Calculated properties

r²SCAN gives PbRhPAs (P3m1, trigonal) a ΔE<sub>f</sub> of -0.1 eV per atom. WC predicts that orthorhombic MgSiN2 (Pna21) (remark: doubtful: it includes the strain energy of another functional's geometry) has a ΔE<sub>f</sub> of -1.3 eV per atom. MACE-MPA-0 (machine-learned potential) gives AgHgAsS<sub>3</sub> (Cc, monoclinic) a ΔE<sub>f</sub> of -0.1 eV per atom. PET-OMat-S (machine-learned potential) predicts that MnPt2CoB2 (Cm) has a ΔE<sub>f</sub> of -0.1 eV per atom.